Crystal, Symmetry, System, Method, Remark, Result
OH-terminated amorphous SiO2 (4.1 OH nm⁻²), -, "reaction CF3C2H4SH → C3H4F3S* + H* (by S-H scission, opening one of the surface's Si-O bonds), 1.45 nm² supercell, gas pressure 10 Pa", transition-state theory on ωB97M-V//r2SCAN+rVV10, r2SCAN+rVV10 missed its lab check on sticking probabilities; a lower path may exist; one patch of a glass that a learned potential made; the slab has a lower form; with estimated vibrations, log10[k(250 °C)/s⁻¹] for the adsorbed precursor state reacting -4.6
rutile platinic oxide, P4_2/mnm, r2SCAN-relaxed structure, r2SCAN, "it has a gap, or nearly one, in some functional, so may be no metal; the lattice has imaginary phonons at 295 K in one or more functionals", ballistic conductance per unit area across the (001) plane 0.203 ×10¹⁵ S/m²; ballistic conductance per unit area across the (100) plane 0.212 ×10¹⁵ S/m²; ballistic conductance per unit area across the (110) plane 0.201 ×10¹⁵ S/m²; ballistic conductance per unit area across the (101) plane 0.208 ×10¹⁵ S/m²; ballistic conductance per unit area across the (111) plane 0.209 ×10¹⁵ S/m²
"aqueous conversion of [VO(OH)(H2O)4]⁺ (distorted octahedral, doublet) to [VO(OH)(H2O)3]⁺ (trigonal bipyramidal, doublet)", -, equation balanced using liquid H2O, LC-ωPBE-D3(BJ)/SMD//B3LYP-D4 with no outer waters, not checked against measurements, standard ΔG at 25 °C -4.4 kJ mol⁻¹
amorphous indium gallium zinc oxide with an atomic ratio of In:Ga:Zn = 4:2:3, -, "O atom (bonded to 3 In; 2.76 Å from the defect) at interstitial H (charge -1; as H on metal; nearest metals In at 1.8 Å, In at 2.1 Å, Zn at 2.5 Å, Ga at 2.5 Å and Zn at 3.2 Å)", r2SCAN, such values missed their lab check; a learned potential made the glass; usually not the lowest form at this charge, ¹⁷O quadrupole coupling C_Q (eQV_zz/h) 4.57 MHz; asymmetry parameter of the nuclear quadrupole interaction 0.30
free-standing 2H-WS2 monolayer with Hf at the S site, -, -, dielectric-dependent range-separated hybrid r2SCAN, -, stable charge state at midgap Fermi level 0.00 e; largest stable q (signed) 1 e; lowest thermodynamically stable charge state 0.00 e
monoclinic zirconium(IV) oxide, P2_1/c, "Te_O, O site type: 4 × Zr at mean 2.21 Å, spin polarization 0 μB at q = +6 and 1 μB at q = +5", HISS, it has rearranged away from the named sites; one charge is never the lowest (negative U); an unsure charge correction, mass-weighted atomic displacement between the relaxed +6 and +5 charge states 5.99 amu^½ Å; peak atomic displacement for the +6/+5 charge-state pair 1.09 angstrom
Hf0.5Zr0.5O2 (polar orthorhombic Pca2₁) doped with Ca on 3.12% of the cation sublattice and charge-balanced by vacancies on 1.56% of O sites, -, "(111) film, biaxial strain ε = -3%, one quasi-random cation arrangement in a Zr16Hf15CaO63 cell", r2SCAN, not checked against measurements, one third of the trace of the static dielectric tensor at fixed strain 23.5; static relative permittivity εr along the film normal at constant strain 25.8; mean optical dielectric constant 4.82; static k value along the long a-axis at fixed strain 19.2; static relative permittivity εr along the b axis at constant strain 23.5; static relative permittivity εr along the polar c-axis at constant strain 27.6
"In2O3 (cubic, Ia-3) with 6.25% Zr occupancy of the In sublattice (1.9×10²¹ cm⁻³)", -, "neutral dopant in a periodic supercell, site coordinated by 6 O, undoped r2SCAN lattice parameters, site symmetry 2, without SOC", LAK on r2SCAN geometries, "the same calculation in HSE06 missed its lab check; another form is close in energy, and other methods may prefer it", EF relative to the VB edge 3.676 eV; upward shift of the absorption onset energy 1.786 eV; electron conductivity effective mass 0.485 m_0; Drude plasma frequency 2.33 eV
production of NH2⁻ plus SnCl2 by dissociative attachment of a free electron to vapor-phase SnCl2(NH2), -, -, PBE0-D3(BJ)//ωB97X-D3(BJ), not checked against measurements, 0 K thermochemical limit for the reaction 0.74 eV
low-density amorphous structure of InGaZnO4 at 5.24 grams per cubic centimetre, -, "O atom (bonded to 1 In, 1 Ga and 1 Zn; to 1 In, 1 Ga and 2 Zn without the defect; 2.75 Å from the defect) at an O vacancy holding one H (charge -1; as H on metal; the missing O was bonded to 1 In, 2 Ga and 1 Zn; nearest metals Zn at 1.6 Å, In at 2.0 Å, Ga at 2.3 Å, In at 3.2 Å and Ga at 3.4 Å)", LAK on r2SCAN geometries, "such values missed their lab check; a learned potential made the glass; it may ionize in a larger cell; metals trap two of the electrons, and in HSE06 such forms are almost never as stable as charge +1", ¹⁷O quadrupole coupling C_Q (eQV_zz/h) 4.92 MHz
B1 titanium(IV) carbide, -, Zn_Ti, RPBE, not checked against measurements, isotropic elastic dipole (positive for lattice expansion) 3.4 eV
gaseous Hf(SH)3, -, name: tris(sulfanyl)hafnium, ωB97X-D3(BJ), -, shortest central atom–ligand distance d(Hf–S) 2.408 angstrom; maximum Hf–S distance (central atom to ligand) 2.423 angstrom; smallest S–Hf–S valence angle 118 degrees; widest angle at hafnium between two Hf–S bonds 121 degrees